Calculated properties

bare Cu(110), reaction BuSH → SH* + C4H9* (BuSH = butanethiol), 1.08 nm² cell, gas at 10 Pa
functional: transition-state theory on optB88-vdW//r2SCAN+rVV10
remark: r2SCAN+rVV10 missed its lab check on sticking probabilities; the product can fall back, so it assumes a further step that takes 1 s; with estimated vibrations
log10(r_net / s⁻¹) per site at 150 °C, competing reactions neglected: 0.3
log10(r_net / s⁻¹) per site at 250 °C, competing reactions neglected: 0.2
log10(r_net / s⁻¹) per site at 350 °C, competing reactions neglected: -0.6
log10(r_net / s⁻¹) per site at 450 °C, competing reactions neglected: -2.3

amorphous SiO2 with 4.1 OH per nm², reaction O-H* + TiI4 → O-TiI3* + HI, 1.45 nm² cell, gas at 10 Pa
functional: transition-state theory on optB88-vdW//r2SCAN+rVV10
remark: r2SCAN+rVV10 missed its lab check on sticking probabilities; a lower path may exist; one patch of a glass that a learned potential made; the slab has a lower form
log10(r_net / s⁻¹) per site at 150 °C, competing reactions neglected: 3.8
log10(r_net / s⁻¹) per site at 250 °C, competing reactions neglected: 2.9
log10(r_net / s⁻¹) per site at 350 °C, competing reactions neglected: 2.1
log10(r_net / s⁻¹) per site at 450 °C, competing reactions neglected: 1.6

clean W(110) surface, reaction MoCl5 → MoCl4* + Cl* at a full inhibitor layer of thiophene (bound by thiophene → C4H4S*; 2.7 per nm²), lateral cell area 1.48 nm², under 10 Pa of gas
functional: transition-state theory on rev-vdW-DF2//r2SCAN+rVV10
remark: not checked against measurements; from a constrained structure, not a true saddle; the adsorbed precursor is ionized, so this holds only at about one per cell; the product can fall back, so it assumes a further step that takes 1 s; with estimated vibrations
log10(r_net / s⁻¹) per site at 250 °C, competing reactions neglected: -0.1
log10(r_net / s⁻¹) per site at 400 °C, competing reactions neglected: -2.8
log10(r_net / s⁻¹) per site at 550 °C, competing reactions neglected: -4.8

Si(100)-(2×1) with two H per dimer, one on each dimer atom, reaction Si-H* + Ru(tmm)(CO)3 → Si-Ru(CO)3(tmm·H)* (Ru(tmm)(CO)3 = tricarbonyl(trimethylenemethane)ruthenium), lateral cell area 1.18 nm², under 10 Pa of gas
functional: transition-state theory on ωB97M-V//r2SCAN+rVV10
remark: r2SCAN+rVV10 missed its lab check on sticking probabilities; from a constrained structure, not a true saddle; the product can fall back, so it assumes a further step that takes 1 s; with estimated vibrations
log10(r_net / s⁻¹) per site at 150 °C, competing reactions neglected: -16.2
log10(r_net / s⁻¹) per site at 250 °C, competing reactions neglected: -13.0
log10(r_net / s⁻¹) per site at 350 °C, competing reactions neglected: -10.7
log10(r_net / s⁻¹) per site at 450 °C, competing reactions neglected: -9.2

amorphous Si3N4 with 4.3 NH2 and 4.3 NH per nm², reaction [C5H7O2]* + Hf(NEtMe)4 → NEtMe* + [C5H7O2]Hf(NEtMe)3 (Hf(NEtMe)4 = tetrakis(ethylmethylamido)hafnium) at a full inhibitor layer of acetylacetone (enol) (bound by Hacac + NH2* → C5H7O2* + NH3; 3.4 per nm²), less one molecule per cell,, 1.16 nm² cell, gas at 10 Pa
functional: transition-state theory on HSE06-D3(BJ)//r2SCAN+rVV10
remark: not checked against measurements; crowded by its periodic images; from a constrained structure, not a true saddle; its edge-sharing tetrahedra may be unusually reactive; one patch of a glass that a learned potential made; the final products' energy is unknown; the slab has a lower form; with estimated vibrations
log10(r_net / s⁻¹) per site at 150 °C, competing reactions neglected: -43.6
log10(r_net / s⁻¹) per site at 250 °C, competing reactions neglected: -36.2
log10(r_net / s⁻¹) per site at 350 °C, competing reactions neglected: -31.2

clean Ru(0001) surface, reaction Ru(PhEt)(Et-chd) → Ru(PhEt)* + Et-chd* (Ru(PhEt)(Et-chd) = (1-ethyl-1,4-cyclohexadiene)(ethylbenzene)ruthenium) at a full inhibitor layer of acetylacetone (enol) (bound by Hacac → C5H7O2* + ½ H2; 2.5 per nm²), lateral cell area 1.57 nm², under 10 Pa of gas
functional: transition-state theory on r2SCAN+rVV10
remark: not checked against measurements; from a constrained structure, not a true saddle; the final products' energy is unknown; the inhibitors move aside, over an unknown barrier; with estimated vibrations
log10(r_net / s⁻¹) per site at 150 °C, competing reactions neglected: -36.8
log10(r_net / s⁻¹) per site at 250 °C, competing reactions neglected: -29.8
log10(r_net / s⁻¹) per site at 350 °C, competing reactions neglected: -25.0

a-Ta2O5 slab with 4.7 surface OH per nm², reaction O-H* + Hf(NMe2)4 → O-Hf(NMe2)3* + HNMe2 (Hf(NMe2)4 = tetrakis(dimethylamido)hafnium) at a full inhibitor layer of trimethoxy(propyl)silane (bound by Si(nPr)(OMe)3 + H* → SiC5H13O2* + CH4O; 1.6 per nm²), lateral cell area 1.27 nm², under 10 Pa of gas
functional: transition-state theory on rev-vdW-DF2//r2SCAN+rVV10
remark: not checked against measurements; one patch of a glass that a learned potential made; other bonds change too; the slab has a lower form; with estimated vibrations
log10(r_net / s⁻¹) per site at 150 °C, competing reactions neglected: 3.7
log10(r_net / s⁻¹) per site at 250 °C, competing reactions neglected: 1.8
log10(r_net / s⁻¹) per site at 350 °C, competing reactions neglected: 0.5

O-terminated TiN(111) with 1 ML O on the sites of the next N layer and H on 1/3 of the O atoms, reaction Ru(tmm)(CO)3 → Ru(tmm)(CO)2* + CO (Ru(tmm)(CO)3 = tricarbonyl(trimethylenemethane)ruthenium) at a full inhibitor layer of trimethoxy(propyl)silane (bound by Si(nPr)(OMe)3 + H* → SiC5H13O2* + CH4O; 1.8 per nm²), less one molecule per cell,, lateral cell area 1.62 nm², under 10 Pa of gas
functional: transition-state theory on optB88-vdW//r2SCAN+rVV10
remark: not checked against measurements; a spectator ligand has slipped on or left its metal; from a constrained structure, not a true saddle; other bonds change too; the top may be a constrained point on the way into the layer; with estimated vibrations
log10(r_net / s⁻¹) per site at 150 °C, competing reactions neglected: -13.8
log10(r_net / s⁻¹) per site at 250 °C, competing reactions neglected: -11.2
log10(r_net / s⁻¹) per site at 350 °C, competing reactions neglected: -9.5

amorphous Al2O3 with 7.2 OH per nm², reaction O-[C3H9Si]* + MoO2Cl2 → O-MoOCl2(O[C3H9Si])* at a full inhibitor layer of chlorotrimethylsilane (bound by SiMe3Cl + H* → SiC3H9* + HCl; 2.7 per nm²), 1.11 nm² cell, gas at 10 Pa
functional: transition-state theory on r2SCAN+rVV10
remark: not checked against measurements; one patch of a glass that a learned potential made; the product can fall back, so it assumes a further step that takes 1 s; the slab has a lower form; with estimated vibrations
log10(r_net / s⁻¹) per site at 250 °C, competing reactions neglected: -9.8
log10(r_net / s⁻¹) per site at 400 °C, competing reactions neglected: -10.6
log10(r_net / s⁻¹) per site at 550 °C, competing reactions neglected: -11.3

amorphous TiO2 with 4.1 OH per nm², reaction O-H* + Hf(MeCp)2Me2 → O-Hf(MeCp)Me2* + MeCpH (Hf(MeCp)2Me2 = dimethylbis(methylcyclopentadienyl)hafnium), 1.46 nm² cell, gas at 10 Pa
functional: transition-state theory on HSE06-D3(BJ)//r2SCAN+rVV10
remark: r2SCAN+rVV10 missed its lab check on sticking probabilities; an upper limit; one patch of a glass that a learned potential made; with estimated vibrations
log10(r_net / s⁻¹) per site at 150 °C, competing reactions neglected: -1.2
log10(r_net / s⁻¹) per site at 250 °C, competing reactions neglected: 0.6
log10(r_net / s⁻¹) per site at 350 °C, competing reactions neglected: 0.2
log10(r_net / s⁻¹) per site at 450 °C, competing reactions neglected: -0.1

bare Co(0001), reaction [C6H17N2Si]* + Hf(NMe2)4 → NMe2* + [C6H17N2Si]Hf(NMe2)3* (Hf(NMe2)4 = tetrakis(dimethylamido)hafnium) at a full inhibitor layer of bis(dimethylamino)dimethylsilane (bound by SiMe2(NMe2)2 → SiC6H17N2* + ½ H2; 0.7 per nm²), 1.47 nm² cell, gas at 10 Pa
functional: transition-state theory on r2SCAN+rVV10
remark: not checked against measurements; from a constrained structure, not a true saddle; the final products' energy is unknown; with estimated vibrations
log10(r_net / s⁻¹) per site at 150 °C, competing reactions neglected: -20.0
log10(r_net / s⁻¹) per site at 250 °C, competing reactions neglected: -14.9
log10(r_net / s⁻¹) per site at 350 °C, competing reactions neglected: -13.3

a-HfO2 slab with 6.7 surface OH per nm², reaction [C6H5S]* + Hf(NMe2)4 → NMe2* + [C6H5S]Hf(NMe2)3 (Hf(NMe2)4 = tetrakis(dimethylamido)hafnium) at a full inhibitor layer of benzenethiol (bound by PhSH + OH* → C6H5S* + H2O; 4.2 per nm²), lateral cell area 1.19 nm², under 10 Pa of gas
functional: transition-state theory on r2SCAN+rVV10
remark: not checked against measurements; from a constrained structure, not a true saddle; one patch of a glass that a learned potential made; with estimated vibrations
log10(r_net / s⁻¹) per site at 150 °C, competing reactions neglected: -28.2
log10(r_net / s⁻¹) per site at 250 °C, competing reactions neglected: -24.3
log10(r_net / s⁻¹) per site at 350 °C, competing reactions neglected: -21.6

clean Pt(111) surface, reaction Hf(NMe2)4 → C8H23HfN4* + H* (by C-H scission; Hf(NMe2)4 = tetrakis(dimethylamido)hafnium) at a full inhibitor layer of (dimethylamino)trimethylsilane (bound by SiMe3(NMe2) → SiC5H14N* + ½ H2; 1.8 per nm²), less one molecule per cell,, lateral cell area 1.67 nm², under 10 Pa of gas
functional: transition-state theory on rev-vdW-DF2//r2SCAN+rVV10
remark: not checked against measurements; assumes that the H is carried off; with estimated vibrations
log10(r_net / s⁻¹) per site at 150 °C, competing reactions neglected: 4.0
log10(r_net / s⁻¹) per site at 250 °C, competing reactions neglected: 4.1
log10(r_net / s⁻¹) per site at 350 °C, competing reactions neglected: 4.0

clean Mo(110) surface, reaction [C5HF6O2]* + Mo(CO)6 → [C5HF6O2]Mo(CO)5* + CO at a full inhibitor layer of hexafluoroacetylacetone (enol) (bound by Hhfac → C5HO2F6* + ½ H2; 2.6 per nm²), lateral cell area 1.54 nm², under 10 Pa of gas
functional: transition-state theory on rev-vdW-DF2//r2SCAN+rVV10
remark: not checked against measurements; a higher saddle may lie on the way; an unconfirmed saddle; with estimated vibrations
log10(r_net / s⁻¹) per site at 150 °C, competing reactions neglected: -39.8
log10(r_net / s⁻¹) per site at 250 °C, competing reactions neglected: -32.6
log10(r_net / s⁻¹) per site at 350 °C, competing reactions neglected: -27.7

bare C54-phase TiSi2(001), reaction Hf(NMe2)4 → C8H23HfN4* + H* (by C-H scission; Hf(NMe2)4 = tetrakis(dimethylamido)hafnium) at a full inhibitor layer of butylphosphonic acid (bound by BuPO3H2 → PC4H10O3* + H*; 3.8 per nm²), lateral cell area 1.57 nm², under 10 Pa of gas
functional: transition-state theory on rev-vdW-DF2//r2SCAN+rVV10
remark: not checked against measurements; an unconfirmed saddle; assumes that the H is carried off; the slab has a lower form; with estimated vibrations
log10(r_net / s⁻¹) per site at 150 °C, competing reactions neglected: -20.0
log10(r_net / s⁻¹) per site at 250 °C, competing reactions neglected: -17.5
log10(r_net / s⁻¹) per site at 350 °C, competing reactions neglected: -15.9

Cu2O(100) with 5.6 bridging OH per nm² (a model of copper's native oxide), reaction [C4H9S]* + Ru(EtCp)2 → EtCp* + [C4H9S]Ru(EtCp) (Ru(EtCp)2 = bis(ethylcyclopentadienyl)ruthenium) at a full inhibitor layer of butanethiol (bound by BuSH + OH* → C4H9S* + H2O; 5.6 per nm²), less one molecule per cell,, 1.43 nm² cell, gas at 10 Pa
functional: transition-state theory on HSE06-D3(BJ)//r2SCAN+rVV10
remark: not checked against measurements; a structure isn't fully relaxed; a surface atom is drawn up, over an unknown barrier; from a constrained structure, not a true saddle; the final products' energy is unknown; with estimated vibrations
log10(r_net / s⁻¹) per site at 150 °C, competing reactions neglected: -53.4
log10(r_net / s⁻¹) per site at 250 °C, competing reactions neglected: -43.3
log10(r_net / s⁻¹) per site at 350 °C, competing reactions neglected: -36.3

AlN(0001), with NH2 on three in four of the top Al atoms and NH3 on the rest, carrying the product of Ru(tmm)(CO)3 → Ru(tmm)(CO)2* + CO, reaction Ru(tmm)(CO)2* + H2 → Ru(tmm)(CO)(H2)* + CO, 1.00 nm² cell, gas at 10 Pa
functional: transition-state theory on HSE06-D3(BJ)//r2SCAN+rVV10
remark: not checked against measurements; the adsorbed and transition states count from slightly different forms of the surface; the polar slab has an unscreened field; the precursor's own reaction is doubtful; the reference surface relaxed to a lower form; with estimated vibrations
log10(r_net / s⁻¹) per site at 150 °C, competing reactions neglected: -20.5
log10(r_net / s⁻¹) per site at 250 °C, competing reactions neglected: -15.8
log10(r_net / s⁻¹) per site at 350 °C, competing reactions neglected: -12.6
log10(r_net / s⁻¹) per site at 450 °C, competing reactions neglected: -10.3